crystal	symmetry	theory	calculated VBM–CBM gap [eV]
Hf8Ni9Sn8	F-43m	r2SCAN	0.00